r2SCAN meta-GGA predicts that the Ti_i defect in a-N0.5714Si0.4286 (mean over sites) (remark: the same calculation in HSE06 failed its lab check in oxides; a learned potential made the glass) has a transition level above valence band (+3/+2) of 0.38 eV, a transition level above valence band (+2/+1) of 1.47 eV, a transition level above valence band (+1/0) of 1.71 eV, a transition level above valence band (+3/+1) of 0.93 eV and a transition level above valence band (+2/0) of 1.59 eV.
r²SCAN+rVV10 gives a-Al2O3-P2O5-B2O3 (27 mol% P2O5 and 21 mol% B2O3, balance Al2O3) (remark: a learned potential made the glass) an electronic dielectric constant of 2.33 and a static dielectric constant of 5.10.
r²SCAN+rVV10 predicts that a-Se68As32 (remark: a learned potential made the glass; this method failed its lab check; its conductivities tend to be low) has a Allen-Feldman thermal conductivity (100 K) of 0.135 W/(m K), a Allen-Feldman thermal conductivity (150 K) of 0.143 W/(m K), a Allen-Feldman thermal conductivity (200 K) of 0.147 W/(m K), a Allen-Feldman thermal conductivity (250 K) of 0.148 W/(m K), a Allen-Feldman thermal conductivity (400 K) of 0.151 W/(m K) and a Allen-Feldman thermal conductivity (500 K) of 0.151 W/(m K).
r²SCAN+rVV10 gives a-Se43As40Te17 (remark: a learned potential made the glass; this method failed its lab check; its conductivities tend to be low) a Allen-Feldman thermal conductivity (600 K) of 0.136 W/(m K).